Compound; Symmetry; Case; Theory; Remark; Result
cubic gallium(III) phosphide; -; chromium replacing gallium (Cr_{Ga}), charge -2, spin 5/2, about Td symmetry, nucleus: Ga with 4 P at 2.36 to 2.37 Å, 5.44 Å from the atom with the most spin, mean of 6 alike; DD-PBE0 on HSE06 geometries; -; N↑ − N↓ in the atom's Voronoi cell 0.001 electrons
Al2SiO5 film on the GaN(0001) substrate; -; "Ga atom (bonded to 3 N at 1.89 to 1.91 Å and 1 Cl at 2.40 Å; bonded to the added Cl; 1.2 Å into the GaN from the interface at the Ga face (0001) of GaN) at a Ga dangling bond (backed by three N) with added Cl (charge +2; at the interface at the Ga face (0001) of GaN) in a stack"; r2SCAN ΔSCF on HSE06 geometries; "atoms' shifts narrowly missed their lab check; one small model of the interface; includes a wider rearrangement of the stack; atoms move off their sites"; ΔBE(Ga 2p) vs. the interior average of defect-free GaN 1.26 eV
Si(111) with a full top-site F termination (one F per top Si atom) after adsorbing 5.2 F per nm²; -; reaction HF(g) → F(surface) + 1/2 H2(g), 1.15 nm² surface cell; r2SCAN+rVV10; "this method missed its lab check on metals; a rebuilt layer, which a real surface needn't reach"; mean reaction energy between zero coverage and this coverage -1.11 eV
wurtzite AlN; P63mc; Os on Al's site, charge +2, spin 1/2, about Cs symmetry, nucleus: Al with 4 N at 1.85 to 1.97 Å, 3.15 Å from the atom with the most spin, mean of 2 alike; PBEsol on HSE06 geometries; -; "quadrupole coupling constant C_Q(²⁷Al) 9.24 MHz; N↑ − N↓ in the atom's Voronoi cell 0.010 electrons"
SiO2/strained-Si0.75Ge0.25(110) (in-plane lattice constant of Si); -; "Si atom (bonded to 2 O at 1.60 to 1.62 Å, 1 Cl at 2.03 Å and 1 Si at 2.32 Å; bonded to the added Cl; 1.3 Å into the amorphous SiO2 from the interface) at a Si dangling bond (backed by two O and one Si) with added Cl (charge 0; 1.8 Å into the amorphous SiO2 from the interface) in a stack"; PBEsol ΔSCF on HSE06 geometries; "atoms' shifts narrowly missed their lab check; one small model of the interface; the frozen core made Si's shifts 12% too large in test molecules; includes this model's interface dipole"; "ΔBE(Si 2p) vs. the interior average of defect-free Si0.75Ge0.25 2.29 eV; ΔE_init(Si 2p) relative to the mean binding energy inside defect-free Si0.75Ge0.25 1.12 eV; final-state contribution to the Si 2p binding-energy shift relative to the mean line inside defect-free Si0.75Ge0.25 1.17 eV"
hexagonal lanthanum(III) oxide; -; strontium replacing lanthanum paired with nitrogen replacing oxygen (Sr_{La}–N_{O}), charge +3, spin 1/2, on the O site with 4 La at a mean 2.39 Å, about C1 symmetry, nucleus: Sr with 7 O at 2.42 to 2.86 Å and 1 N at 2.66 Å, part of the defect, 2.66 Å from the atom with the most spin; PBEsol on HSE06 geometries; -; N↑ − N↓ in the atom's Voronoi cell 0.003 electrons
Mo(110)/wz-Al0.67Sc0.33N(0001)/Mo(110) heterostructure under short-circuit conditions; -; 8 cation planes thick, ordered alloy with zigzag chains of the rarer cation, bcc Mo strained to fit the film, abrupt single-domain model, with Sc in place of all the outermost cations at its top interface, polarized away from the top interface; PBEsol on r2SCAN+rVV10 geometries; "not checked against measurements; carriers spilled into the film in r2SCAN+rVV10, so barriers and fields reflect a pinned band edge, not the interface"; out-of-plane E-field in the film (negative if depolarizing) 10.3 MV/cm
Ir(C2H4)2(acetylacetonate) adsorbed on the Ir(111) surface pre-covered by 15.5 Zn atoms per nm²; -; 1.61 nm² cell, acac: acetylacetonate; rev-vdW-DF2; -; "d_max(Ir-C) within the adsorbate 2.12 Å; max. C-C bond length (adsorbate) 1.50 Å; Ir–O bond distance in the adsorbate 2.04 Å; C–O bond distance in the adsorbate 1.29 Å"
the third transition state in the aqueous cleavage of the Si-Si bond of Si(OH)3-Si(SiH3)2GeH3 (a cluster model of SiGe) by F⁻; -; "3 further explicit waters, etchant at 1 mol/L, associative path; at this point: H transfer"; B3LYP-D4/C-PCM; -; "Si–Si(leaving group) distance 4.012 Å; magnitude of the imaginary frequency ν‡ 1554 cm⁻¹"
fluorinated rutile SnO2(110) surface with F coverage of 9.3 nm⁻²; -; reaction Sn* + 4 F* + 3 SiI4(g) → Sn vacancy + SnFI3(g) + 3 SiFI3(g) at a top Sn atom (originally bonded to 5 O and 1 F), 1.29 nm² surface cell; HSE06-D3(BJ)//r2SCAN+rVV10; "r2SCAN+rVV10 missed its lab check on which materials etch; sensitive to the slab's thickness"; overall reaction energy, normalised to the number of atoms removed 2.24 eV
wet-etch reaction in which liquid water breaks the Si-Si bond of silicon modeled as a Si(SiH3)F2-SiH3 cluster; -; +6 explicit H2O, pure H2O, associative; LC-ωPBE-D3(BJ)/SMD//B3LYP-D4; this method missed its lab check; "ΔG_RC relative to isolated reactants (T = 25 °C) 21.9 kJ/mol; ΔG at 25 °C from the separated reactants to the first transition state (Si–O bond formation with hydrogen transfer) 30.6 kJ/mol; ΔG(INT1, adduct) at 25 °C relative to separated reactants 13.1 kJ/mol; ΔG_TS2 (Si-Si breaking, T = 25 °C, relative to the free reactants) 76.4 kJ/mol; free energy of intermediate 2, with the bond cleaved and a new group on the centre, relative to the isolated reactants at 25 °C 73.1 kJ/mol; Gibbs free energy of the product complex relative to the separated reactants at 25 °C -92.7 kJ/mol"
GaF3 in amorphous form; -; ligand transfer F* + Hacac → acac* + HF, which hands acac to a top Ga atom (originally bonded to 5 F), 1.39 nm² surface cell; RPBE//r2SCAN+rVV10; "not checked against measurements; one site of one small amorphous model; other bonds change too; the product has a lower form"; "E_rxn, isolated reactants to isolated products 0.56 eV; desorption energy of the gaseous reaction product 0.65 eV"
SiH2Cl2 adsorbed on Si-terminated TaSi2(10-12) precovered with 7.9 CH3 per nm²; -; 1.53 nm² cell; rev-vdW-DF2; "the surface itself rearranges; an adsorbed state may be short-lived; it may split as it lands; the layer has a lower arrangement that the search missed"; "net QTAIM charge on the adsorbate -0.01 e; ΔΦ_ads -0.25 eV; highest unscaled harmonic adsorbate frequency ω_max 2226 cm⁻¹"
β-Si3N4(10-10) with 4.5 NH2/nm² and 4.5 NH/nm²; -; "band of the Si-N stretch of NH2 bonded to Hf and Si (mixed with the rock of NH2 bonded to Hf and Si; one mode per cell) at the reacting site after the step N-H* + HfCl4 → N-HfCl3* + HCl, cell area 1.3 nm²"; r2SCAN+rVV10; "such values missed their lab check in r2SCAN+rVV10; the product may have lower forms"; harmonic vibrational wavenumber ν̃ 716 cm⁻¹
I transfer to the surface (AlI3* → AlI2* + I*) on the Al-terminated Al3Ti(110) slab with a preadsorbed Ti layer of 17.9 atoms nm⁻²; -; surface cell area 1.4 nm²; rev-vdW-DF2; "this method missed its lab check on clean surfaces' barriers; the surface itself rearranges; the program warned about an electronic state; the saddle is mainly another motion than the bond's breaking; the clean surface's value is doubtful; further bonds break past the saddle; it binds differently on the clean surface"; E_TS(covered) − E_TS(clean), both relative to the gas phase -1.85 eV
SiH3 on Si-terminated tetragonal MoSi2(112) with 4.8 preadsorbed Cl atoms per nm²; -; surface cell area 1.24 nm²; r2SCAN+rVV10//rev-vdW-DF2; "the same calculation in rev-vdW-DF2 missed its lab check on clean surfaces; the surface itself rearranges; the layer rearranges into a higher form than its reference, and a lower one may exist"; "formation energy relative to SiH4(g) and H2(g) -0.35 eV; change in adsorption energy relative to the clean surface (positive = weaker binding) 0.50 eV"